Y-Sc compound Y<sub>3</sub>Sc<sub>7</sub> [C2/m], (0 1 0) surface, 9.4-Å-thick slab / r2SCAN+rVV10 / surface energy per unit area: 1.25 J m-2
Co3AgCu2 [P3m1], (11-20) surface, 7.7 Å film / DFT (r2SCAN) (remark: doubtful: the cells may differ in a second way, such as a distortion that only some of them made, so their differences needn't come from the stated change) / surface energy per unit area: 1.62 J m-2
Al2BP3 [Imm2], (100) surface, 9.0 Å film / SevenNet-0+D3(BJ) (machine-learned potential) / surface energy per unit area: 1.06 J m-2
titanium tungsten nickel silicide (TiWNi<sub>2</sub>Si<sub>2</sub>) [P2<sub>1</sub>/m], (0 1 0) surface, 7.2-Å-thick slab / DFT (r2SCAN) / surface energy per unit area: 2.77 J m-2
nickel bismuth selenide (NiBiSe) [P2<sub>1</sub>3], (0 0 1) surface, 6.1-Å-thick slab / HISS (remark: doubtful: it includes the strain energy of another functional's geometry) / surface energy per unit area: 0.38 J m-2
Pt-Ag compound Pt<sub>3</sub>Ag<sub>2</sub> [I4/mmm], (0 0 1) surface, 10.1-Å-thick slab / EAM (force field) / surface energy per unit area: 0.77 J m-2
Au5In [P2/m], (110) surface, 11.4 Å film / DFT (r2SCAN) (remark: doubtful: the cells may differ in a second way, such as a distortion that only some of them made, so their differences needn't come from the stated change) / surface energy per unit area: 0.65 J m-2
Ga4AlP4As [I-4m2], (100) surface, 5.8 Å film / DFT (PBEsol) / surface energy per unit area: 0.91 J m-2